First-principles data

At the transition-state theory on r2SCAN+rVV10 (no better than guessing on published processes) level, the initial uptake of bis(ethylcyclopentadienyl)ruthenium after the inhibitor acetylacetone (enol) (100 Pa; a layer with a one-molecule gap in each cell wherever it stays) on bare Ru(0001) versus amorphous Si3N4 with 4.3 NH2 and 4.3 NH per nm² (precursor at 10 Pa) (remark: this method missed its lab check on sticking probabilities; first steps on ideal surfaces, not a film's selectivity; one patch of a glass that a learned potential made; the slab has a lower form; this approach missed its lab check on selectivity; uptake on Ru(0001) may be too high; uptake on Si3N4 is rough) shows a log10 of the uptake selectivity for Ru(0001) over Si3N4 (ratio of rates) at 150 °C of 24.2, a log10 of the uptake selectivity for Ru(0001) over Si3N4 (ratio of rates) at 250 °C of 20.5 and a log10 of the uptake selectivity for Ru(0001) over Si3N4 (ratio of rates) at 350 °C of 17.7.